Calculated properties

MoIrCo [P21/m, No. 11]
functional: MACE-MPA-0 (machine-learned potential)
volume: 13.5 Å³ per atom